First-principles data

Q: What does r2SCAN ΔSCF on r2SCAN+rVV10 geometries give for a C atom (in C6O6W; bonded to O and W; C-O 1.15 Å, C-W 2.05 Å; one of 4 alike) of reacted W(CO)6 (turned into C6H2NO6W (with NH2 from the slab, on Hf)) on aminated monoclinic HfO2(001) with 3.8 × 10¹⁴ cm⁻² bridging NH2 and 3.8 × 10¹⁴ cm⁻² bridging OH (adsorbed at a surface density of 0.95 × 10¹⁴ per cm²) (remark: its lab check passed, but had no case like this; the surface is metastable, as it has a lower form; other products may be lower)?
A: The core-level C 1s binding energy (from the vacuum level of the adsorbate-free surface, calibrated to one measured line) is 291.27 eV.

Q: What does DFT (r2SCAN) give for an O atom (bonded to 2 Ga and 1 Zn; 2.82 Å from the defect) at an O vacancy holding two H (charge 0; as two H on metals; the missing O was bonded to 1 In, 1 Ga and 1 Zn; nearest metals Zn at 1.8 Å, Ga at 2.1 Å, In at 2.6 Å, Ga at 3.1 Å and Ga at 3.2 Å) in amorphous In-Ga-Zn oxide (In:Ga:Zn = 1:2:1) (remark: not checked against measurements; a learned potential made the glass; with the core hole its sign may differ)?
A: The initial-state O 1s binding-energy shift (relative to its element's mean in the defect-free film) is 0.15 eV and the initial-state O 1s binding-energy shift (relative to the same atom without the defect) is 0.01 eV.

Task: estimate the DFT (r2SCAN) result for diffusion of molybdenum along the Σ3 (112)[1-10] symmetrical tilt grain boundary in body-centered cubic tungsten (remark: this method missed its lab check).
Answer: segregation energy from its most stable site in bulk W (negative if bound) -0.05 eV

Q: What does HSE06 on r2SCAN geometries give for an O atom (bonded to 4 In; 3.48 Å from the defect) at interstitial H (charge +1; as a hydroxyl; nearest metals In at 2.6 Å, In at 2.7 Å, In at 2.7 Å, In at 2.8 Å and In at 2.8 Å) in amorphous In-Zn oxide (In:Zn = 5:1) (remark: such values missed their lab check; a learned potential made the glass; the sign means little, as η is near 1)?
A: The quadrupole coupling C_Q of ¹⁷O is -1.94 MHz.